Simulation summary

DFT (r2SCAN) run on GeP (C2/m) finished: shear elastic modulus = 16 GPa, modulus of elasticity = 37 GPa
evGW0 from PBE run on Hf2SnS6 (P-3m1) finished: minimum vertical QP gap in eigenvalue-only self-consistent GW with fixed W (evGW0) = 2.82 eV
G0W0 with the Wannier-Mott model (from r2SCAN) run on CsSnCl3 (R3m) (remark: with the Wannier-Mott model standing in for that equation) finished: calculated optical gap E_opt from G_0W_0 plus the Bethe-Salpeter equation = 2.37 eV [measured: CsSnCl3 (phase not stated): optical gap 2.88 eV (optical transmission)]
r2SCAN with independent particles and HSE06's gap, at long wavelengths run on Cs2P3 (#69), gap: HSE06, wavelength: 589, thickness: 500 finished: long-wavelength refractive index (IPA) = 2.43, long-wavelength birefringence in the independent-particle approximation = 0.562
DFT (PBEsol) run on Ir2MnTc (#51) finished: formation energy per atom = -0.3 eV per atom
hybrid DFT (HSE06) run on tetragonal thallium monosulfide (#140) finished: calculated min. direct gap = 1.50 eV [measured: TlS (TlS II, α-NaFeO2 type, R-3m): optical gap 1.0 eV (298 K, metastable high-pressure phase, measured at ambient pressure; approximate, ±0.1 eV, optical absorption)]
r2SCAN+rVV10 run on TaO2Cl2 (#2) finished: formation energy per atom = -2.2 eV per atom
DFT (r2SCAN) run on Zr6FeIn2 (P-62m) finished: atomic volume = 22 A^3/atom